{"compound": "Cu4 Ge1 Si1 Te6", "space_group": "Cm, no. 8", "method": "GGA-PBEsol", "density of states within about 0.4 eV of the Fermi level [states/eV per atom]": 0.223}
{"compound": "sodium diselenide (NaSe)", "space_group": "R3m, no. 160", "method": "HSE", "computed band gap [eV]": 1.38}
{"compound": "CaAg2S2", "space_group": "P-3m1", "method": "GGA-PBEsol", "elastic constant C13 [GPa]": 49.33, "elastic constant C33 [GPa]": 104.3, "elastic constant C44 [GPa]": 32.89, "Poisson's ratio (Hill average)": 0.313, "longitudinal speed of sound in a polycrystal [km/s]": 4.558, "transverse speed of sound in a polycrystal [km/s]": 2.378}
{"compound": "Cd1 Pb2 S2 Se1", "space_group": "P-3m1, no. 164", "method": "GLLB-SC", "hole mass (harmonic mean over directions) [m_e]": 0.525}
{"compound": "Al4 As4 In1 Sb1", "space_group": "R3m, no. 160", "method": "HSE", "computed band gap [eV]": 1.35}
{"compound": "In4Se3S", "space_group": "R3m", "system": "-0.5% uniaxial strain along [11-20]", "method": "HSE06+D3(BJ)", "volume [Å³/atom]": 27.3}
{"compound": "In4Al2AsSb5", "space_group": "P3m1", "system": "+2% biaxial strain in the (0001) plane, other dimensions held", "method": "TM", "energy relative to the unstrained cell [meV/atom]": 9.417, "mean in-plane stress, positive in tension [GPa]": 2.256}
{"compound": "YLu3Zr2P6", "space_group": "Amm2", "system": "+0.75% biaxial strain in the (010) plane", "method": "GGA-PBEsol", "lowest optical phonon at the zone centre (negative if imaginary) [cm⁻¹]": 79.72}
{"compound": "Bi2Ge2O7", "space_group": "C2/m", "method": "GGA-PBEsol", "formation energy [eV/atom]": -1.52}
{"compound": "ZrSSe", "space_group": "P3m1", "system": "+1% biaxial strain in the (0001) plane", "method": "r2SCAN+D3(BJ)", "volume [Å³/atom]": 24.5}
{"compound": "ordered Ta0.5Nb1.5Ni", "space_group": "Amm2, no. 38", "system": "-2.4% biaxial strain in the (100) plane", "method": "PET-MAD-S 1.6 (machine-learned potential)", "volume [Å³/atom]": 15.4}
{"compound": "Cd1 In1 Sc2", "space_group": "Fm-3m, no. 225", "method": "GGA-PBEsol", "formation energy [eV/atom]": -0.44}